First-principles data

WMoSeTe3, neutral antisite Mo on the W sublattice (Mo_W) in a sheet, 36-atom cell, chemical potentials of the pure elements by PET-OMat-S (machine-learned potential) → defect formation enthalpy ΔH_f -0.5 eV
Nb14RuPt in Cmmm, neutral Nb vacancy (site 2 of 6), 32-atom cell, from the pure elements by GGA-PBEsol → defect formation enthalpy ΔH_f 3.1 eV
TaW5Mo2 in I4/mmm, neutral W-site vacancy (V_W) (next to 8 W), 32-atom cell, chemical potentials of the pure elements by PET-MAD-S 1.6 (machine-learned potential) → defect formation enthalpy ΔH_f 3.7 eV
Sc6ZnSb2 in P-62m, neutral Sb-site vacancy (V_Sb), 27-atom cell, chemical potentials of the pure elements by MS-B86bl (remark: doubtful: it includes the strain energy of another functional's geometry) → defect formation enthalpy ΔH_f 3.8 eV
Hf5Co4Pd in P4/mmm, neutral antisite Pd on the Hf sublattice (Pd_Hf) (site 1 of 3), 40-atom cell, chemical potentials of the pure elements by MACE-MPA-0 (machine-learned potential) → defect formation enthalpy ΔH_f -0.1 eV
PbCd2STe2 in P3m1, neutral S-site vacancy (V_S), 24-atom cell, chemical potentials of the pure elements by GGA-PBEsol → defect formation enthalpy ΔH_f 1.7 eV
Ca6RuO8 in I4/mmm, neutral O-site vacancy (V_O) (5-fold site), 30-atom cell, chemical potentials of the pure elements by BEEF-vdW (remark: doubtful: it includes the strain energy of another functional's geometry) → defect formation enthalpy ΔH_f 4.6 eV
La8RuIrPt2 in P2/m, neutral La-site vacancy (V_La) (next to 1 Ir and 2 Pt), 24-atom cell, chemical potentials of the pure elements by optB88-vdW (remark: doubtful: it includes the strain energy of another functional's geometry) → defect formation enthalpy ΔH_f 2.6 eV
ZrSc3N4 in Pm-3m, neutral Zr-site vacancy (V_Zr), 32-atom cell, chemical potentials of the pure elements by r²SCAN → defect formation enthalpy ΔH_f 5.4 eV
BaMoO3 in R-3m, neutral Mo vacancy (site 1 of 2), 30-atom cell, from the pure elements by AM05 (remark: doubtful: it includes the strain energy of another functional's geometry) → defect formation enthalpy ΔH_f 0.1 eV
HfTa5Mo6 in Immm, neutral Ta vacancy (site 3 of 3), 24-atom cell, from the pure elements by GGA-PBEsol → defect formation enthalpy ΔH_f 4.9 eV
SrCa3Ag4 in Pmm2, neutral Ag-site vacancy (V_Ag) (next to 2 Ag, 5 Ca and 2 Sr), 32-atom cell, chemical potentials of the pure elements by r²SCAN → defect formation enthalpy ΔH_f 0.8 eV
Rb2MnI6 in Fm-3m, neutral I-on-Mn antisite, 36-atom cell, from the pure elements by r2SCAN+rVV10 (remark: doubtful: it includes the strain energy of another functional's geometry) → defect formation enthalpy ΔH_f 2.8 eV
NbWMo2 in P4/mmm, neutral H in an interstitial position (H_i), 32-atom cell, chemical potentials of the pure elements by BEEF-vdW (remark: doubtful: it includes the strain energy of another functional's geometry) → defect formation enthalpy ΔH_f 0.6 eV
TiV2MoO10 in P4, neutral O-site vacancy (v_O) (next to 1 Mo), 28-atom cell, chemical potentials of the pure elements by r²SCAN → defect formation enthalpy ΔH_f 4.0 eV
SnGe6Si in Cm, neutral Sn-site vacancy (V_Sn) (next to 2 Ge and 2 Si), 32-atom cell, chemical potentials of the pure elements by rMS-RPBEl (remark: doubtful: it includes the strain energy of another functional's geometry) → defect formation enthalpy ΔH_f 2.7 eV